DFT results

InGaZnO4 with an amorphous structure, Ga atom (bonded to 5 O; 3.99 Å from the defect) at an O vacancy holding two H (charge 0; as two H on metals; the missing O was bonded to 1 Ga and 3 Zn; nearest metals Zn at 1.7 Å, Zn at 1.9 Å, Zn at 2.5 Å, Ga at 3.1 Å and In at 3.4 Å) / r²SCAN (remark: not checked against measurements; a learned potential made the glass; with the core hole its sign may differ) / initial-state Ga 1s binding-energy shift (relative to its element's mean in the defect-free film) 0.06 eV / initial-state Ga 1s binding-energy shift (relative to the same atom without the defect) -0.05 eV
Ga2O3 with an amorphous structure, Ga atom (bonded to 4 O and 1 H; to 4 O without the defect; 1.75 Å from the defect) at interstitial H (charge -1; as H on metal; nearest metals Ga at 1.7 Å, Ga at 1.8 Å, Ga at 2.6 Å, Ga at 3.2 Å and Ga at 3.4 Å) / r²SCAN (remark: not checked against measurements; a learned potential made the glass; usually not the lowest form at this charge; without the cell's charged background, about 0.2 eV higher per unit of positive charge; with the core hole its sign may differ) / initial-state Ga 1s binding-energy shift (relative to its element's mean in the defect-free film) -0.47 eV / initial-state Ga 1s binding-energy shift (relative to the same atom without the defect) -0.14 eV
a-In-Ga-O (cation ratio In:Ga = 1:5), Ga atom (bonded to 4 O; 3.36 Å from the defect) at an O vacancy holding one H (charge +1; as H on metal; the missing O was bonded to 3 Ga; nearest metals Ga at 1.9 Å, Ga at 2.1 Å, Ga at 2.3 Å, In at 3.0 Å and Ga at 3.4 Å) / r²SCAN (remark: not checked against measurements; a learned potential made the glass; without the cell's charged background, about 0.2 eV higher per unit of positive charge; with the core hole its sign may differ) / initial-state Ga 1s binding-energy shift (relative to its element's mean in the defect-free film) 0.54 eV / initial-state Ga 1s binding-energy shift (relative to the same atom without the defect) -0.05 eV
amorphous indium gallium zinc oxide with an atomic ratio of In:Ga:Zn = 1:4:1, Ga atom (bonded to 4 O; 3.31 Å from the defect) at interstitial H (charge -1; as H on metal; nearest metals Ga at 1.5 Å, Zn at 1.7 Å, Ga at 2.9 Å, Ga at 3.3 Å and Ga at 3.4 Å) / r²SCAN (remark: not checked against measurements; a learned potential made the glass; usually not the lowest form at this charge; without the cell's charged background, about 0.2 eV higher per unit of positive charge; with the core hole its sign may differ) / initial-state Ga 1s binding-energy shift (relative to its element's mean in the defect-free film) -0.34 eV / initial-state Ga 1s binding-energy shift (relative to the same atom without the defect) -0.07 eV
amorphous indium gallium zinc oxide with an atomic ratio of In:Ga:Zn = 1:3:6, Ga atom (bonded to 4 O; 3.64 Å from the defect) at an O vacancy holding two H (charge 0; as two H on metals; the missing O was bonded to 1 Ga and 3 Zn; nearest metals Zn at 2.0 Å, Zn at 2.1 Å, Ga at 2.6 Å, Zn at 2.8 Å and Zn at 3.3 Å) / r²SCAN (remark: not checked against measurements; a learned potential made the glass; with the core hole its sign may differ) / initial-state Ga 1s binding-energy shift (relative to its element's mean in the defect-free film) -0.09 eV / initial-state Ga 1s binding-energy shift (relative to the same atom without the defect) 0.05 eV
amorphous indium gallium zinc oxide with an atomic ratio of In:Ga:Zn = 2:2:1, Ga atom (bonded to 4 O; to 5 O without the defect; 3.77 Å from the defect) at interstitial H (charge +1; as a hydroxyl; nearest metals In at 2.4 Å, In at 2.6 Å, Ga at 2.7 Å, In at 3.1 Å and In at 3.3 Å) / r²SCAN (remark: not checked against measurements; a learned potential made the glass; includes a lasting rearrangement of the glass; without the cell's charged background, about 0.2 eV higher per unit of positive charge; with the core hole its sign may differ) / initial-state Ga 1s binding-energy shift (relative to its element's mean in the defect-free film) 0.06 eV / initial-state Ga 1s binding-energy shift (relative to the same atom without the defect) -0.08 eV
amorphous In-Ga-Zn oxide (In:Ga:Zn = 1:3:2), Ga atom (bonded to 4 O; 2.64 Å from the defect) at interstitial H (charge -1; as H on metal; nearest metals Zn at 1.8 Å, In at 1.8 Å, Ga at 2.6 Å, Zn at 2.9 Å and Zn at 3.0 Å) / r²SCAN (remark: not checked against measurements; a learned potential made the glass; usually not the lowest form at this charge; without the cell's charged background, about 0.2 eV higher per unit of positive charge; with the core hole its sign may differ) / initial-state Ga 1s binding-energy shift (relative to its element's mean in the defect-free film) -0.50 eV / initial-state Ga 1s binding-energy shift (relative to the same atom without the defect) 0.02 eV